| Compound | Symmetry | Functional | Magnetization M [μB per atom] |
|---|---|---|---|
| Pd-Bi compound PdBi | P213 | DFT-PBE | 0.00 |
| SrMnGeSi | I-4m2 | DFT (r2SCAN) | 0.00 |